PBEsol run on Ca4Pt2FeNiN2 (I4/mmm), -1.6% biaxial strain in the (001) plane finished: lowest zone-center optical phonon frequency (negative if imaginary) = 37.62 cm-1
PBEsol run on Cr6N (P-31m, #162), constrained to the Cr6O lattice finished: lowest zone-center optical phonon frequency (negative if imaginary) = 109.3 cm-1
r²SCAN run on double perovskite strontium aluminum niobate, biaxially strained by +1% in the (110) plane (remark: doubtful: two programs disagree under PBEsol) finished: lowest zone-center optical phonon frequency (negative if imaginary) = 35.50 cm-1
r²SCAN run on Mo8Si3Ge (P422, #89) finished: E_f = -0.22 eV/atom